Computed values

PET-OMAD-S (machine-learned potential) run on InGa₃Al₂As₆ (Pmm2, #25) (remark: without LO-TO splitting) finished: top zone-centre optical mode = 357 1/cm